CaAgMgF6 (space group P42nm, no. 102) by r2SCAN → nearest neighbours (Mg–F) 1.95 Å, nearest neighbours (Ag–F) 2.11 Å, nearest neighbours (Ca–F) 2.18 Å
Rb3Ce2MnS6 (space group C2/m) by r2SCAN+rVV10 → nearest neighbours (Mn–S) 2.71 Å, nearest neighbours (Ce–S) 2.79 Å, nearest neighbours (Rb–S) 3.29 Å
Gd3MnAlS7 (space group P63, no. 173) by r2SCAN → nearest neighbours (Al–S) 2.23 Å, nearest neighbours (Mn–S) 2.50 Å, nearest neighbours (Gd–S) 2.78 Å
BaY2TiN4 (space group Cmcm) by r2SCAN → nearest neighbours (Ti–N) 1.87 Å, nearest neighbours (Y–N) 2.34 Å, nearest neighbours (Ba–N) 2.93 Å